compound, system, method, remark, E_bind for Fermi level at the host's own trapped hole's level (energy cost of separating the pair) [eV]
m-hafnium oxide, substitutional Sr impurity at the Hf site next to a substitutional Y impurity at the Hf site, hybrid DFT (HSE06), the host may rearrange around Sr_Hf–Y_Hf(0); the host may rearrange around Sr_Hf(+2); the host may rearrange around Y_Hf(+1), -0.27